* clean TiN (100) facet, reaction [C8H17O3P]H* + MoO2Cl2 → [C8H17O3P]MoOCl2(OH)* at a full inhibitor layer of octylphosphonic acid (bound by OctPO3H2 → PC8H18O3* + ½ H2; 5.0 per nm²), 1.78 nm² of surface per supercell: r²SCAN+rVV10 (remark: not checked against measurements; the top may be a constrained point on the way into the layer; the top may be too high) ΔETS (vs. separated reactants) -0.38 eV
* clean (111) facet of Cu, reaction Hf(MeCp)2Me2 → Hf(MeCp)2Me* + Me* (Hf(MeCp)2Me2 = dimethylbis(methylcyclopentadienyl)hafnium) at a full inhibitor layer of butanethiol (bound by BuSH → C4H9S* + ½ H2; 6.1 per nm²), less one molecule per cell,, cell footprint 1.48 nm², gas pressure set to 10 Pa: transition-state theory on r²SCAN+rVV10 (remark: not checked against measurements; a higher saddle may lie on the way; a surface atom is drawn up, over an unknown barrier; from a constrained structure, not a true saddle; its electronic state is in doubt; the inhibitors move aside, over an unknown barrier; with estimated vibrations) log10 of the prefactor of the reaction from the adsorbed state in s⁻¹ at 250 °C 12.2, log10 of the rate constant from the adsorbed state in s⁻¹ at 250 °C -20.6
* amorphous SiO2 surface with an OH density of 4.1 nm⁻², reaction O-[C5H10F3Si]* + Ru(EtCp)2 → O-Ru(EtCp)* + [C5H10F3Si]EtCp (Ru(EtCp)2 = bis(ethylcyclopentadienyl)ruthenium) at a full inhibitor layer of (dimethylamino)dimethyl(3,3,3-trifluoropropyl)silane (bound by SiMe2(C2H4CF3)(NMe2) + H* → SiC5H10F3* + C2H7N; 2.1 per nm²), less one molecule per cell,, cell footprint 1.45 nm², gas pressure set to 10 Pa: transition-state theory on rev-vdW-DF2//r²SCAN+rVV10 (remark: not checked against measurements; a higher saddle may lie on the way; an unconfirmed saddle; one patch of a glass that a learned potential made; the slab has a lower form; with estimated vibrations) log10 of the rate constant from the adsorbed state in s⁻¹ at 250 °C -25.3
* aminated m-HfO2(001) (3.8 μ-NH2 and 3.8 μ-OH per nm²), reaction N-H* + HfCl4 → N-HfCl3* + HCl at a full inhibitor layer of aniline (bound by aniline + NH2* → C6H6N* + NH3; 3.8 per nm²), less one molecule per cell,, cell footprint 1.06 nm², gas pressure set to 10 Pa: transition-state theory on ωB97M-V//r²SCAN+rVV10 (remark: not checked against measurements; the slab has a lower form; with estimated vibrations) log10 of the net rate per site in s⁻¹ at 150 °C, ignoring competing reactions -3.3, log10 of the net rate per site in s⁻¹ at 250 °C, ignoring competing reactions -0.2, log10 of the net rate per site in s⁻¹ at 350 °C, ignoring competing reactions 1.9